Computed values

crystal, case, method, remark, desorption energy of the volatile product [eV]
amorphous SiO2 with 4.1 OH per nm², "etch step (*O)3SiF + HF(g) + HF(g) → (*O)2SiF2 + *OH + HF(g) (HF breaking the Si-O back bond, with a second HF as the proton's relay), at a site where one Si atom starts bonded to F at 1.59, O at 1.60, O at 1.62, O at 1.63 Å, 1.45 nm² cell", HSE06-D3(BJ)//r2SCAN+rVV10, "not checked against measurements; a better way to the gas may need less; one patch of a glass that a learned potential made; one site of one small amorphous model; the reference surface relaxed to a lower form; the surface is metastable, as it has a lower form", 0.42